According to r²SCAN on HSE06 geometries, substitutional sulfur on the oxygen site next to substitutional tin on the silicon site in α-quartz silica (charge -1, spin 1/2, about C1 symmetry, nucleus: S with 1 Si at 2.04 Å and 1 Sn at 2.49 Å, part of the defect, 2.49 Å from the atom with the most spin) (remark: the isotropic part lacks core polarization) has an isotropic component of the sulfur-33 hyperfine interaction of 50.3 MHz and a ³³S anisotropic hf interaction constant b (A_parallel = a_iso + 2b) of 30.5 MHz.

At the PBEsol on HSE06 geometries level, substitutional copper on the zinc site next to substitutional sulfur on the oxygen site in wurtzite zinc oxide [No. 186] (charge +1, spin 1, about Cs symmetry, nucleus: S with 1 Cu at 2.24 Å and 3 Zn at 2.29 Å, part of the defect, 2.24 Å from the atom with the most spin) (remark: another electronic state than HSE06's; the isotropic part lacks core polarization) shows an isotropic component of the sulfur-33 hyperfine interaction of 18.5 MHz and a ³³S anisotropic hf interaction constant b (A_parallel = a_iso + 2b) of 13.9 MHz.